Formula & Functional & Remark & Result \\
\hline
PtO2(010) (Pnnm) grown on YScO3(100) (Pnma) & r2SCAN+rVV10 & - & work of separation 2.76 J/m²; shortest distance across 1.96 Å; interface dipole 3.03 eV \\
BaGeO3(001) (P212121) grown on GaGeTe(0001) (R-3m) & r2SCAN+rVV10 & - & work of separation 0.256 J/m²; shortest distance across 3.19 Å; interface dipole -0.329 eV \\
CdSe(110) (F-43m) grown on BaSnO3(110) (Pm-3m), coincidence cell 2 & r2SCAN+rVV10 & - & work of separation 1.16 J/m²; shortest distance across 2.31 Å; interface dipole 0.333 eV \\
ZnAl2O4(110) (Fd-3m) grown on CoAl2O4(110) (Fd-3m) & r2SCAN+rVV10 & - & work of separation 4.88 J/m²; shortest distance across 1.91 Å; interface dipole 0.0451 eV \\
P4/mmm TiAl(001) on P42/mnm Bi2MgO6(100), fit 3 & r2SCAN+rVV10 & this method failed a lab check: work of separation & work of separation 7.60 J/m² \\
Mo(110) (Im-3m) grown on Gd3GaO6(110) (Cmc21) & r2SCAN+rVV10 & this method failed a lab check: work of separation & work of separation 1.43 J/m² \\
Co2FeAl(100) (Fm-3m) grown on Cu(100) (Fm-3m) & r2SCAN+rVV10 & - & work of separation 3.24 J/m²; shortest distance across 2.32 Å; contact potential -0.383 eV \\
GeTe(111) (Fm-3m) grown on Al2O3(0001) (R-3c) & r2SCAN+rVV10 & - & work of separation 0.653 J/m²; shortest distance across 2.02 Å; interface dipole 0.369 eV \\
NiSi2(110) (Fm-3m) grown on GeTe(100) (Fm-3m) & r2SCAN+rVV10 & this method failed a lab check: work of separation & work of separation 0.946 J/m² \\
Al(100) (Fm-3m) grown on FeGa3(001) (P42/mnm) & r2SCAN+rVV10 & this method failed a lab check: work of separation & work of separation 2.20 J/m² \\
Ru2B3(10-10) (P63/mmc) grown on TmTl(110) (Pm-3m) & r2SCAN+rVV10 & - & work of separation 3.17 J/m²; shortest distance across 2.54 Å; contact potential 1.33 eV \\
W(110) (Im-3m) grown on FePt(100) (P4/mmm) & r2SCAN+rVV10 & - & work of separation 4.93 J/m²; shortest distance across 2.61 Å; contact potential 0.290 eV \\